Simulation summary

Compound; Space group; Functional; Effective mass of electrons [m_0]
Sr₂B₅O₁₀H; P2₁/c; r2SCAN; 0.72
RbKPdS2; Imm2; r2SCAN+rVV10; 0.86
VZnO₃F; P2₁/m; r2SCAN; 5.40
NbLi₂Br₆; R3̄; r2SCAN+rVV10; 2.50
Rb(NH3)2Br; C2/c; r2SCAN+rVV10; 0.41
IrF4; Fdd2; HSE06; 3.90
PuRbO₄; P2₁/c; r2SCAN; 3.90
TcAcNa₂N₄; Pmn2₁; r2SCAN; 2.10